{"compound": "La2ZnO2", "space_group": "I4/mmm", "system": "(105) surface", "method": "r2SCAN", "E_vac − EF [eV]": 2.69}
{"compound": "beta-Al2TiO5", "space_group": "Cmcm", "system": "(011) surface", "method": "r2SCAN", "IP [eV]": 7.19}
{"compound": "Zn10Si9As16Te4", "space_group": "I-4", "method": "r2SCANh", "calculated bandgap energy [eV]": 1.94}
{"compound": "Be2Ga4Sn2SiO14", "space_group": "P1", "method": "HSE06", "ΔHf [eV per atom]": -2.14}
{"compound": "CsGaS2-mC16 (010)", "method": "r2SCAN+rVV10", "IP [eV]": 4.93}
{"compound": "HfGe2N4", "space_group": "R-3m", "method": "HSE06+D3", "calculated min. direct gap [eV]": 2.66, "crystallographic density Dx [g cm⁻³]": 7.82, "formation energy ΔEcp relative to the most competing phases [meV per atom]": 74}
{"compound": "Tl2W3Te7I6", "space_group": "P31m", "method": "r2SCAN+rVV10", "atomic volume [Å3/atom]": 39.1}
{"compound": "TlAlGeSiO6 (100)", "space_group": "I41/a", "method": "r2SCAN", "IP [eV]": 6.29}